* monoclinic Cu4Co (C2/m, no. 12): WC density of states N(E) averaged over approximately EF ± 0.2 eV 0.736 states/eV per atom, near-EF spin polarization -56.29 %, maximum local spin moment 1.456 μ_B
* trigonal Al2V3TiC2 (P3m1, no. 156): DFT (r2SCAN) density of states N(E) averaged over approximately EF ± 0.2 eV 0.479 states/eV per atom
* hcp iridium (10-10) surface, 14.3 Å slab: r2SCAN+rVV10 density of states N(E) averaged over approximately EF ± 0.2 eV 1.332 states/eV per atom
* AlPt2Mg, (001) film, ca. 10 Å thick, in the ordered crystal's own setting, outermost Mg sites occupied by Cd: DFT (r2SCAN) (remark: doubtful) density of states N(E) averaged over approximately EF ± 0.2 eV 0.382 states/eV per atom
* Ir3Rh (I4/mmm), (100) surface, 7.6 Å film: DFT (PBE) density of states N(E) averaged over approximately EF ± 0.2 eV 1.579 states/eV per atom
* tetragonal CoFe2O3 (001) surface (I4/mmm, no. 139), 19.0 Å slab: DFT (PBEsol) (remark: doubtful) density of states N(E) averaged over approximately EF ± 0.2 eV 0.765 states/eV per atom, near-EF spin polarization -90.10 %
* rhombohedral NiCoSi4 (11-20) surface (R-3m, no. 166), 5.7 Å slab: WC density of states N(E) averaged over approximately EF ± 0.2 eV 0.574 states/eV per atom
* tetragonal SbSe3 (100) surface (P4/mmm, no. 123), 5.8 Å slab: DFT (r2SCAN) (remark: doubtful) density of states N(E) averaged over approximately EF ± 0.2 eV 0.426 states/eV per atom